[r2SCAN] hexagonal Sc8CoGa3 in P63mc: electric field gradient (EFG) Vzz at cobalt nuclei = 1.99 ×10²¹ V/m², ηQ(Co) = 0.00, absolute value of the nuclear quadrupole coupling constant of cobalt = 20.2 MHz, highest zero-field quadrupole resonance frequency of the Co nuclei = 4.33 MHz, electric field gradient (EFG) Vzz at gallium nuclei = 3.72 ×10²¹ V/m², ηQ(Ga) = 0.47
[r²SCAN+rVV10] monoclinic Rb2ThCl4F2 in C2/m: ΔE(VB1–VB2) = 0.12 eV
[HSE06] cubic Ge19P4Br4 in P-43n: calculated smallest direct band-gap energy Eg,dir = 2.36 eV, bandgap calculated with spin–orbit coupling (SOC) = 2.23 eV
[r2SCAN] tetragonal La2MgZn4Al3 in P-4m2: color coordinate L* = 81, color coordinate a* = 1, CIELAB b* = 0.00, C*ab = 1
[r²SCAN shifted to the HSE06 gap] tetragonal RbPb2Ta3O10 in P4/mmm: direct-transition absorption onset at α = 1 × 10⁴ cm⁻¹ = 4.82 eV, calculated absorption onset energy minus bandgap = 1.68 eV, direct-transition absorption onset at α = 10 × 10⁴ cm⁻¹ = 4.96 eV, 589 nm absorption coefficient due to k-conserving transitions = 0.00 per μm, theoretical maximum power conversion efficiency of a 0.5 μm thick solar cell from direct absorption = 0.0 %
[r2SCAN] tetragonal Mo2Ru5SiB2 in P4/mbm (remark: metallic, and in good metals electrons carry most of the heat): Pugh ratio (K/G) = 1.73, longitudinal speed of sound = 7.40 km s⁻¹, transverse sound velocity = 4.23 km s⁻¹, Debye sound velocity vD = 4.70 km s⁻¹, Debye temperature TD = 609 K, minimum lattice thermal conductivity = 1.7 W m⁻¹ K⁻¹
[r2SCAN] rhombohedral NaZn4P3 in R-3m: ΔE(VB1–VB2) = 0.00 eV
[r2SCAN] Ba2Pd3CuSb4 in P-4m2: electronic DOS at the Fermi energy = 0.49 per eV per atom